Calculated properties

crystal	symmetry	method	separation of the two highest valence bands in the VBM spin channel [eV]
Li4US4	C2/m	r²SCAN	0.47
TlRuO3	R-3	r²SCAN+rVV10	0.77
Cs4MnSb2Br12	R-3m	r²SCAN+U+rVV10	0.15
RbSeF6	R-3m	r²SCAN	0.00